Simulation summary

tetragonal TiNbZn₂ (No. 123), ε_[100] = +1%, uniaxial | SCAN | DOS within ~0.2 eV of EF: 0.605 states/eV per atom | average electron speed at the Fermi level: 4.248 10⁵ m/s
orthorhombic MgAgAl (No. 63), in the MgCuAl lattice | HSE | DOS within ~0.2 eV of EF: 0.257 states/eV per atom
SnSTe (C2/m), -1.6% biaxial strain in the (100) plane | LDA | DOS within ~0.2 eV of EF: 0.226 states/eV per atom | strain energy: 4.121 meV atom⁻¹ | average in-plane stress (σxx + σyy)/2 (tensile > 0): -1.648 GPa
δ-NbNi₃, ε_[010] = -1%, uniaxial | v2-sregTM | DOS within ~0.2 eV of EF: 0.643 states/eV per atom
KNi2Se2 (I4/mmm) | rev-vdW-DF2 | DOS within ~0.2 eV of EF: 1.145 states/eV per atom
hexagonal CrRh₂ (No. 194), biaxial ε∥ = +1%, (11-20) plane | LDA | DOS within ~0.2 eV of EF: 0.796 states/eV per atom | strain energy: 4.716 meV atom⁻¹ | average in-plane stress (σxx + σyy)/2 (tensile > 0): 6.029 GPa
tetragonal Fe₂C (diiron carbide) (No. 140) | AM05 | DOS within ~0.2 eV of EF: 0.919 states/eV per atom | degree of spin polarisation around EF: -36.67 % | largest local magnetic moment (spin contribution): 1.691 Bohr magnetons
orthorhombic WTiSiN (No. 25) | AM05 | DOS within ~0.2 eV of EF: 0.345 states/eV per atom | average electron speed at the Fermi level: 4.208 10⁵ m/s